Calculations on a vacant O site near the interface of the HfO2/SiO2 stack on the (110) face of Si (amorphous HfO2 side of the first SiO2/HfO2 boundary, interface 2, depth 3.5 Å, site coordinated to 3 Hf) with HSE06 (remark: one site in one model; the defect moves or rebonds away from this site; this method missed its lab check) yield an isotropic Hf-177 hyperfine coupling of the atom with the most spin (charge state +1) of 195.6 MHz.